* iridium monosilicide (IrSi) in Pnma, #62, solute Cu atoms, chemical-potential range limited by precipitation of the pure elements or by vacancies forming spontaneously, without other compounds as competing phases: PBEsol on r²SCAN geometries (remark: the same calculation in r2SCAN missed its lab check; this route is in doubt) activation energy for Ir-vacancy-mediated diffusion at equilibrium under Ir-rich conditions, referenced to the most stable site 4.90 eV, equilibrium E$_{a}$ for Ir-vacancy-assisted diffusion from the ground-state site, Si-rich 3.44 eV